Computed values

Formula, Symmetry, System, Functional, Result
Ti3TlN, Pm-3m, "wavelength: 633, thickness: 10", PBEsol, minimum plasma energy over polarizations 1.28 eV; second-largest principal plasma energy ħω_p as a fraction of the largest 1; R(633 nm) 49 %; negative of the ratio of the real to the imaginary part of the permittivity at 633 nm 0.00; CIELAB L* 80; a* -5
rhombohedral TiZr4N5, R-3m, -, r2SCAN, "minimum plasma energy over polarizations 7.30 eV; second-largest principal plasma energy ħω_p as a fraction of the largest 0.99; planar-surface α_s 14 %; T_vis (daylight, 10 nm thick film) 66 %; negative of the ratio of the real to the imaginary part of the permittivity at 633 nm 6.03; R(633 nm) 92 %"
rhombohedral Tl2Cs4O, R-3m, -, r2SCAN, "minimum plasma energy over polarizations 0.62 eV; second-largest principal plasma energy ħω_p as a fraction of the largest 1; planar-surface α_s 60 %; T_vis (daylight, 10 nm thick film) 47 %; negative of the ratio of the real to the imaginary part of the permittivity at 633 nm 0.19; R(633 nm) 52 %"
hexagonal Ca3N, P6_3/mcm, "wavelength: 1064, thickness: 10", PBEsol, minimum plasma energy over polarizations 2.84 eV; second-largest principal plasma energy ħω_p as a fraction of the largest 0.73; width of the transparency window above the lowest plasmon 0.00 eV; R(1064 nm) 81 %; negative of the ratio of the real to the imaginary part of the permittivity at 1064 nm 1.96; CIELAB L* 52